DFT results

Compound	Symmetry	Theory	max abs(m) in Tc atomic spheres [μB]	max abs(m) in N atomic spheres [μB]
Sr2TcO3N	Cmcm	HSE	0.75	0.30